Zn4SeS3 (P-43m) by DFT-LDA => highest zone-centre vibration of the computed cell 321.7 cm⁻¹, energy of mixing from ZnS and ZnSe in the F-43m structure 7.845 meV/atom
Be4Se3S (P-43m) by optB88-vdW (remark: doubtful) => highest zone-centre vibration of the computed cell 824.7 cm⁻¹
CuAg3Cl4 (P-43m) by PET-OMAD-S (machine-learned potential) => highest zone-centre vibration of the computed cell 244.3 cm⁻¹, energy of mixing from CuCl and AgCl in the F-43m structure -1.205 meV/atom
CaPbSnHfO6 (Pmm2) by MACE-MPA-0 (machine-learned potential) => highest zone-centre vibration of the computed cell 750.2 cm⁻¹
HfZr3Se2S6 (C2) by PET-OMAD-S (machine-learned potential) => highest zone-centre vibration of the computed cell 382.1 cm⁻¹
W3Te4S2, sheet by PET-OMat-S (machine-learned potential) => highest zone-centre vibration of the computed cell 382.6 cm⁻¹
Ga4AsP3 (P-43m) by DFT (PBE) => highest zone-centre vibration of the computed cell 338.1 cm⁻¹, energy of mixing from GaAs and GaP in the F-43m structure 7.358 meV/atom
In2PSb (Pmn21) by DFT (PBE) => highest zone-centre vibration of the computed cell 291.7 cm⁻¹
MgCdO2 (P-4m2) by SCAN => highest zone-centre vibration of the computed cell 525.5 cm⁻¹, energy of mixing from CdO and MgO in the F-43m structure 6.016 meV/atom
Cd3ZnS4 (P-43m) by r2SCAN meta-GGA => highest zone-centre vibration of the computed cell 300.5 cm⁻¹
AlGaNP (Pmn21) by DFT (PBEsol) => highest zone-centre vibration of the computed cell 649.7 cm⁻¹, energy of mixing from Ga2NP and Al2NP in the Pmn21 structure 70.30 meV/atom
CdTe (cadmium telluride) by DFT (PBE) => highest zone-centre vibration of the computed cell 136.5 cm⁻¹
Rb2CaSnCl5Br (Amm2) by DFT (PBEsol) => highest zone-centre vibration of the computed cell 250.2 cm⁻¹, hole mass (harmonic mean over directions) 0.422 m_e
Sn2SiGeO8 (Pm) by rigid-ion Morse (force field) => highest zone-centre vibration of the computed cell 928.3 cm⁻¹, energy of mixing from SnSiO4 and SnGeO4 in the Pmn21 structure 3.175 meV/atom
AlGaTeSe, 2D form by DFT (PBE) => highest zone-centre vibration of the computed cell 375.5 cm⁻¹
Sb2NbAsO10 (Amm2) by MACE-MPA-0 (machine-learned potential) => highest zone-centre vibration of the computed cell 885.2 cm⁻¹
AlB3N4, sheet by DFT-LDA => highest zone-centre vibration of the computed cell 1288 cm⁻¹
MgZn3Te4 (P-43m) by DFT (PBE) => highest zone-centre vibration of the computed cell 255.0 cm⁻¹, energy of mixing from MgTe and ZnTe in the F-43m structure 12.71 meV/atom
Ga2Al2AsP3 (Fmm2) by GFN1-xTB (tight binding) => highest zone-centre vibration of the computed cell 389.5 cm⁻¹, energy of mixing from GaAlP2 and GaAlAs2 in the P-4m2 structure -20.68 meV/atom
Na2CdSiO4 (Pmm2) by DFT (PBEsol) => highest zone-centre vibration of the computed cell 710.6 cm⁻¹
ZnCdTi2O6 (R3) by DFT (PBE) => highest zone-centre vibration of the computed cell 682.4 cm⁻¹
Ca3AsPO8 (R3m) by DFT (PBEsol) => highest zone-centre vibration of the computed cell 1026 cm⁻¹
GaAlPSb (P3m1) by DFT (PBE) => highest zone-centre vibration of the computed cell 363.5 cm⁻¹
PbZrO3 (lead zirconate) (P4mm) by DFT (PBEsol) => highest zone-centre vibration of the computed cell 801.3 cm⁻¹